[r²SCAN] orthorhombic TiSi in No. 65, (010)-oriented surface, film 12.3 angstroms in thickness: work function = 3.54 eV
[HSE06@PBE] Li2NbAsO6 in R3, P substituting for As, 1 in 4: computed largest energy gap near the Fermi level = 4.578 eV, computed energy separation between the highest filled and lowest empty states = 4.578 eV